Task: estimate the r²SCAN result for Np4SO3 (Pm-3m) (remark: doubtful).
Answer: density of states within about 0.4 eV of the Fermi energy 0.970 states/eV per atom, spin polarization ratio near the Fermi energy 52.78 % and mixing enthalpy with respect to Fm3̄m NpS and Fm3̄m NpO 135.2 meV atom⁻¹

Q: What does GAM give for the (10-10) surface of Sr2Ni4GeSi (P-3m1) (7.0 Å film) (remark: doubtful: it includes the strain energy of another functional's geometry)?
A: The surface energy γ is 1.23 J/m2.

Q: What does r²SCAN give for InAg₂Au₃(0 0 1) (P2/m, no. 10) (film thickness 12.8 Å) (remark: doubtful: the k-mesh, or the interpolation on it, may be too coarse)?
A: The workfunction is 4.43 eV.

Q: What does LDA give for P incorporated on the O sublattice (PO) (3-fold site) in YSeO₃F (P2₁/c, no. 14) (1/12 substitution) (remark: doubtful: it includes the strain energy of another functional's geometry)?
A: The substitution energy E_sub is 6.22 eV.

Q: What does MS-PBEl give for Sn3PtS8 (P2/m)?
A: The orientationally averaged effective hole mass (harmonic average) is 1.769 mₑ.

Q: What does HSE give for a (110) film of Pd8Cu (about 12 Å thick ({100} on the underlying cubic axes))?
A: The workfunction is 5.14 eV.

Q: What does r2SCAN+rVV10 give for Ni₅Pt₂Co₂(1 0 0) (C2/m, no. 12) (film thickness 10.2 Å)?
A: The net spin moment is 0.97 Bohr magnetons per atom.

Task: estimate the HISS result for Pb substituting for V in Ca3VN3 (Cmcm) (1 in 4).
Answer: calculated widest gap in the density of states around EF 1.186 eV, calculated ε(lowest unoccupied) − ε(highest occupied) 1.186 eV, net μ_spin per cell 1 μ_B and maximum local spin moment 0.644 μ_B

Q: What does SOGGA11 give for Ti₂Zr₄HfN₇ (R3m, no. 160) (remark: doubtful: it includes the strain energy of another functional's geometry)?
A: The E_f is -1.79 eV/atom.

Q: What does GGA-PBEsol give for Cu incorporated on the Ni sublattice (CuNi) in Al₅Ni₂La (Immm, no. 71) (1/8 substitution)?
A: The density of states within about 0.4 eV of the Fermi energy is 0.350 states/eV per atom.

Task: estimate the SCAN+rVV10 result for a (001) film of Pd4Ni (about 9 Å thick ({100} on the underlying cubic axes)).
Answer: density of states within about 0.2 eV of the Fermi energy 1.004 states/eV per atom, spin polarization ratio near the Fermi energy -44.31 % and maximum local spin moment 1.073 μ_B

Task: estimate the MACE-MPA-0 (machine-learned potential) result for Al₅IrFe₄ (P4/mmm, no. 123).
Answer: shear modulus (VRH average) 100.2 GPa, modulus of elasticity (Hill average) 246.7 GPa, elastic stiffness constant C11 234.8 GPa, elastic stiffness constant C12 108.2 GPa, elastic stiffness constant C13 110.7 GPa and elastic stiffness constant C33 249.0 GPa

Task: estimate the OFR2 result for a neutral vacancy on the Ag sublattice (VAg) in CuAgYMg (F4̄3m, no. 216) (supercell of 32 atoms).
Answer: density of states within about 0.4 eV of the Fermi energy 0.669 states/eV per atom

Q: What does HISS give for a neutral W-on-Ti antisite (WTi) (6-fold site) in W₂Ti₂C₃ (R3m, no. 160) (supercell of 28 atoms)?
A: The density of states within about 0.4 eV of the Fermi energy is 0.256 states/eV per atom.

Q: What does r²SCAN give for RhNi₅Mo₄Mg₂ (I4/mmm, no. 139)?
A: The density ρ is 8.567 g cm⁻³, the mean nearest-neighbour (NN) spacing is 2.616 angstrom, the a-axis length is 3.798 angstrom, the c is 22.27 angstrom, the average nearest-neighbor distance around Rh (CN = 12) is 2.706 angstrom and the average nearest-neighbor distance around Ni (CN = 12) is 2.658 angstrom.

Task: estimate the GGA-PBEsol result for a neutral Tl-on-Ba antisite (TlBa) in NbTlBa₂O₆ (R3̄, no. 148) (supercell of 30 atoms) (remark: doubtful: the moment doesn't fit the electron count, so bands are partly filled on this k-mesh).
Answer: net μ_spin per cell 0.875 μ_B and maximum local spin moment 0.185 μ_B